First-principles data

compound  symmetry  case  functional  remark  result
β-silicon nitride  -  (Mg$_\text{Si}$–Si$_\text{N}$) defect complex, N site with Si coordination number 3 and average bond distance 1.73 Å, supercell moment 1 μB for charge +2, 0 μB for charge +1, metastable atomic arrangement for charge +2  HSE  such energies were too low in their lab check  vertical PL energy, conduction band electron captured by the defect at q = +2 3.06 eV; E$_{abs}$ for electron photoemission to the conduction band from q = +1 (vertical) 5.41 eV; vertical photoluminescence energy for hole capture at charge +1 0.36 eV; vertical optical ionization energy, hole to the valence band, initial charge state +2 2.71 eV
monoclinic ZrO2  P21/c  C on O's site, on the O site with 4 Zr neighbours at a mean 2.21 Å, net spin 1 μB at charge -1 and 0 μB at charge -2  r²SCAN  one charge is never the lowest (negative U); the host also self-traps holes; such energies were too low in their lab check  vertical photoluminescence energy for hole capture at charge -2 1.25 eV; vertical optical ionization energy, hole to the valence band, initial charge state -1 2.97 eV
m-hafnium oxide  -  (In$_\text{Hf}$–Lu$_\text{Hf}$) defect complex, net spin moment: 1 μB for charge -1, 0 μB for charge -2, metastable defect configuration for charge -2  HSE  one charge is never the lowest (negative U); the pair isn't bound at some charges; such energies were too low in their lab check  vertical PL energy, conduction band electron captured by the defect at q = -1 3.48 eV
cubic gallium arsenide  -  Fe$_\text{i}$ center, net spin moment: 4 μB for charge +2, 3 μB for charge +1, metastable defect configuration for charge +2  HISS  such values missed their lab check  vertical PL energy, conduction band electron captured by the defect at q = +2 1.50 eV; vertical optical ionization energy, hole to the valence band, initial charge state +2 0.22 eV
wurtzite AlN  P63mc  Al on N's site, net spin 2 μB at charge +2 and 3 μB at charge +1  HISS  such values missed their lab check  vertical PL energy, conduction band electron captured by the defect at q = +2 1.90 eV; E$_{abs}$ for electron photoemission to the conduction band from q = +1 (vertical) 4.59 eV; vertical photoluminescence energy for hole capture at charge +1 2.03 eV; vertical optical ionization energy, hole to the valence band, initial charge state +2 4.72 eV
β-gallium oxide  C2/m, #12  (N$_\text{O}$–V$_\text{O}$) defect complex, first O site 4-coordinate by Ga, mean 2.01 Å, second O site 3-coordinate by Ga, mean 1.87 Å, spin-only moments 1 μB (charge 0) and 0 μB (charge -1), charge 0 in a higher-lying local minimum  HISS  one charge is never the lowest (negative U); such values missed their lab check  vertical PL energy, conduction band electron captured by the defect at q = 0 0.84 eV; E$_{abs}$ for electron photoemission to the conduction band from q = -1 (vertical) 3.80 eV
rutile tin dioxide  -  Ca$_\text{Sn}$ center, total magnetic moment 1 μB for q = -1 and 0 μB for q = -2  HSE  such energies were too low in their lab check  vertical PL energy, conduction band electron captured by the defect at q = -1 0.43 eV; E$_{abs}$ for electron photoemission to the conduction band from q = -2 (vertical) 2.51 eV; vertical photoluminescence energy for hole capture at charge -2 0.35 eV; vertical optical ionization energy, hole to the valence band, initial charge state -1 2.43 eV
cubic diamond (carbon)  -  Cd$_\text{C}$ center, total magnetic moment 2 μB for q = 0 and 1 μB for q = -1  r²SCAN  such energies were too low in their lab check  vertical PL energy, conduction band electron captured by the defect at q = 0 2.14 eV; E$_{abs}$ for electron photoemission to the conduction band from q = -1 (vertical) 2.31 eV; vertical photoluminescence energy for hole capture at charge -1 2.05 eV; vertical optical ionization energy, hole to the valence band, initial charge state 0 2.22 eV
BN  F-43m  Mg on B's site, net spin 1 μB at charge 0 and 0 μB at charge -1  DD-r2SCAN  such values missed their lab check  vertical PL energy, conduction band electron captured by the defect at q = 0 5.16 eV; vertical optical ionization energy, hole to the valence band, initial charge state 0 1.52 eV
α-quartz silica  -  (N$_\text{O}$–F$_\text{i}$) defect complex, total magnetic moment 1 μB for q = -1 and 0 μB for q = -2  HSE  it has rearranged away from the named sites; the pair isn't bound at some charges; such energies were too low in their lab check  vertical PL energy, conduction band electron captured by the defect at q = -1 0.63 eV; E$_{abs}$ for electron photoemission to the conduction band from q = -2 (vertical) 4.68 eV; vertical photoluminescence energy for hole capture at charge -2 3.15 eV; vertical optical ionization energy, hole to the valence band, initial charge state -1 7.19 eV
zinc blende indium phosphide  F$\bar{4}$3m, #216  Re$_\text{In}$ center, total magnetic moment 1 μB for q = +1 and 0 μB for q = 0  DD-r2SCAN  such values missed their lab check  vertical PL energy, conduction band electron captured by the defect at q = +1 0.78 eV; E$_{abs}$ for electron photoemission to the conduction band from q = 0 (vertical) 0.97 eV; vertical photoluminescence energy for hole capture at charge 0 0.51 eV; vertical optical ionization energy, hole to the valence band, initial charge state +1 0.70 eV
magnesium oxide  Fm$\bar{3}$m, #225  Cr$_\text{Mg}$ center, total magnetic moment 2 μB for q = +2 and 3 μB for q = +1  HSE  such energies were too low in their lab check  vertical PL energy, conduction band electron captured by the defect at q = +2 4.74 eV; vertical optical ionization energy, hole to the valence band, initial charge state +2 1.80 eV
4H-silicon carbide  P6$_3$mc, #186  (Ti$_\text{Si}$–V$_\text{Si}$) defect complex, at the h site of Si and the k site of Si, spin moment 2 μB in charge state -2 and 1 μB in charge state -3  HSE  such energies were too low in their lab check  vertical PL energy, conduction band electron captured by the defect at q = -2 0.17 eV; E$_{abs}$ for electron photoemission to the conduction band from q = -3 (vertical) 0.92 eV; vertical photoluminescence energy for hole capture at charge -3 2.22 eV; vertical optical ionization energy, hole to the valence band, initial charge state -2 2.97 eV
diamond cubic silicon  -  (Au$_\text{Si}$–B$_\text{Si}$) defect complex, total magnetic moment 2 μB for q = 0 and 3 μB for q = -1  HISS  the spin is unsure; the pair isn't bound at some charges; such values missed their lab check  vertical PL energy, conduction band electron captured by the defect at q = 0 0.65 eV; E$_{abs}$ for electron photoemission to the conduction band from q = -1 (vertical) 0.87 eV; vertical photoluminescence energy for hole capture at charge -1 0.55 eV; vertical optical ionization energy, hole to the valence band, initial charge state 0 0.77 eV
rutile germanium dioxide  P4$_2$/mnm, #136  Ir$_\text{Ge}$ center, total magnetic moment 2 μB for q = +1 and 1 μB for q = 0  HSE  such energies were too low in their lab check  vertical PL energy, conduction band electron captured by the defect at q = +1 1.60 eV; E$_{abs}$ for electron photoemission to the conduction band from q = 0 (vertical) 3.05 eV; vertical photoluminescence energy for hole capture at charge 0 0.72 eV; vertical optical ionization energy, hole to the valence band, initial charge state +1 2.18 eV
sinoite (disilicon dinitride oxide)  -  Cr$_\text{Si}$ center, total magnetic moment 1 μB for q = +1 and 2 μB for q = 0  HSE  such energies were too low in their lab check  vertical PL energy, conduction band electron captured by the defect at q = +1 4.97 eV; vertical optical ionization energy, hole to the valence band, initial charge state +1 1.63 eV
anatase TiO2  I41/amd  Mg on Ti's site, net spin 1 μB at charge -1 and 0 μB at charge -2  HSE  one charge is never the lowest (negative U); such energies were too low in their lab check  vertical PL energy, conduction band electron captured by the defect at q = -1 1.13 eV
zinc-blende SiGe  F-43m  P on Ge's site next to a vacancy of Ge, an ordered alloy, net spin 1 μB at charge 0 and 0 μB at charge -1  HISS  the same atoms are lower as another defect; it has rearranged away from the named sites; a lower electronic state was found; such values missed their lab check  vertical PL energy, conduction band electron captured by the defect at q = 0 0.27 eV; E$_{abs}$ for electron photoemission to the conduction band from q = -1 (vertical) 0.97 eV; vertical photoluminescence energy for hole capture at charge -1 0.39 eV; vertical optical ionization energy, hole to the valence band, initial charge state 0 1.08 eV
antiferrodistortive strontium titanate  -  Ni$_\text{Ti}$ center, total magnetic moment 0 μB for q = 0 and 1 μB for q = -1  HSE  one charge is never the lowest (negative U); depends on the cell's size; may include a distortion of the host itself; such energies were too low in their lab check  vertical PL energy, conduction band electron captured by the defect at q = 0 1.20 eV; vertical optical ionization energy, hole to the valence band, initial charge state 0 2.15 eV
cubic Y2O3  Ia-3  vacancy of Y, on the Y site with 6 O neighbours at a mean 2.28 Å, net spin 3 μB at charge +2 and 2 μB at charge +1  DD-r2SCAN  the spin is unsure; the host also self-traps holes; such values missed their lab check  vertical photoluminescence energy for hole capture at charge +1 0.16 eV; vertical optical ionization energy, hole to the valence band, initial charge state +2 2.89 eV
HZO  Pc, #7  (W$_\text{Hf}$–H$_\text{i}$) defect complex, net spin moment: 1 μB for charge -2, 0 μB for charge -3, metastable defect configuration for charge -3  HISS  the host also self-traps holes; such values missed their lab check  vertical photoluminescence energy for hole capture at charge -3 5.21 eV
wurtzite gallium nitride  P6$_3$mc, #186  (Li$_\text{Ga}$–Mg$_\text{Ga}$) defect complex, total magnetic moment 1 μB for q = -2 and 0 μB for q = -3  HISS  the pair isn't bound at some charges; such values missed their lab check  vertical PL energy, conduction band electron captured by the defect at q = -2 0.73 eV; E$_{abs}$ for electron photoemission to the conduction band from q = -3 (vertical) 2.44 eV; vertical photoluminescence energy for hole capture at charge -3 1.62 eV; vertical optical ionization energy, hole to the valence band, initial charge state -2 3.33 eV
cubic zinc sulfide  -  Ni$_\text{Zn}$ center, total magnetic moment 2 μB for q = 0 and 1 μB for q = -1  HISS  such values missed their lab check  vertical PL energy, conduction band electron captured by the defect at q = 0 1.09 eV; E$_{abs}$ for electron photoemission to the conduction band from q = -1 (vertical) 1.62 eV; vertical photoluminescence energy for hole capture at charge -1 2.30 eV; vertical optical ionization energy, hole to the valence band, initial charge state 0 2.83 eV
bixbyite indium oxide  Ia$\bar{3}$, #206  N$_\text{O}$ center, total magnetic moment 2 μB for q = +3 and 1 μB for q = +2  HISS  such values missed their lab check  vertical PL energy, conduction band electron captured by the defect at q = +3 0.22 eV; E$_{abs}$ for electron photoemission to the conduction band from q = +2 (vertical) 3.21 eV
zinc blende gallium phosphide  -  Nb$_\text{Ga}$ center, total magnetic moment 1 μB for q = +1 and 2 μB for q = 0  HISS  such values missed their lab check  vertical PL energy, conduction band electron captured by the defect at q = +1 1.83 eV; E$_{abs}$ for electron photoemission to the conduction band from q = 0 (vertical) 2.12 eV; vertical photoluminescence energy for hole capture at charge 0 0.43 eV; vertical optical ionization energy, hole to the valence band, initial charge state +1 0.71 eV
alpha-alumina  -  (Ge$_\text{Al}$–V$_\text{O}$) defect complex, total magnetic moment 1 μB for q = +2 and 0 μB for q = +1  DD-r2SCAN  one charge is never the lowest (negative U); such values missed their lab check  vertical PL energy, conduction band electron captured by the defect at q = +2 4.82 eV; E$_{abs}$ for electron photoemission to the conduction band from q = +1 (vertical) 8.77 eV; vertical photoluminescence energy for hole capture at charge +1 1.37 eV; vertical optical ionization energy, hole to the valence band, initial charge state +2 5.33 eV
cubic scandium oxide  Ia$\bar{3}$, #206  V$_\text{O}$ center, total magnetic moment 0 μB for q = +2 and 1 μB for q = +1  HISS  such values missed their lab check  vertical PL energy, conduction band electron captured by the defect at q = +2 1.42 eV; E$_{abs}$ for electron photoemission to the conduction band from q = +1 (vertical) 3.86 eV; vertical photoluminescence energy for hole capture at charge +1 2.80 eV; vertical optical ionization energy, hole to the valence band, initial charge state +2 5.23 eV
zinc blende aluminum arsenide  F$\bar{4}$3m, #216  V$_\text{As}$ center, total magnetic moment 1 μB for q = +2 and 0 μB for q = +1  HISS  one charge is never the lowest (negative U); such values missed their lab check  vertical PL energy, conduction band electron captured by the defect at q = +2 1.23 eV; vertical optical ionization energy, hole to the valence band, initial charge state +2 1.15 eV